Simulation summary

transition-state theory with Eckart tunneling on r2SCAN-D4//ωB97X-D3(BJ) run on gas-phase formation of Rh(CH3O)3F3 and HF from Rh(CH3O)2F4 and CH3OH by protonolysis (remark: the same calculation in ωB97M-V missed its lab check on rates) finished: log10 of the high-pressure-limit rate constant (cm³ molecule⁻¹ s⁻¹) at 100 °C = -23.6, log10 of the high-pressure-limit rate constant (cm³ molecule⁻¹ s⁻¹) at 200 °C = -21.5, log10 of the high-pressure-limit rate constant (cm³ molecule⁻¹ s⁻¹) at 300 °C = -20.1, log10 of the high-pressure-limit rate constant (cm³ molecule⁻¹ s⁻¹) at 400 °C = -19.1
HSE06+D3(BJ) run on a W vacancy near the interface of amorphous HfO2 on monolayer WSe2, 3.2 Å into the monolayer WSe2 from interface 1, at a site bonded to 6 Se (remark: one site in one model; the carrier is trapped on other atoms nearby; not converged with the cell's size; this method missed its lab check) finished: effective U for charge state -2 = 0.36 eV